Computed values

bare Ru(0001) versus amorphous HfO2 with 6.7 OH per nm², initial uptake of HfCl4 after the inhibitor N,N-dimethylaniline (100 Pa; a layer with a one-molecule gap in each cell wherever it stays), precursor at 10 Pa by transition-state theory on r2SCAN+rVV10 (no better than guessing on published processes) (remark: this method missed its lab check on sticking probabilities; first steps on ideal surfaces, not a film's selectivity; one patch of a glass that a learned potential made; this approach missed its lab check on selectivity; uptake on HfO2 may be too high; uptake on Ru(0001) may be too high) -> orders of magnitude by which uptake on Ru(0001) is faster than on HfO2 at 150 °C 0.0, orders of magnitude by which uptake on Ru(0001) is faster than on HfO2 at 250 °C 0.0, orders of magnitude by which uptake on Ru(0001) is faster than on HfO2 at 350 °C 0.0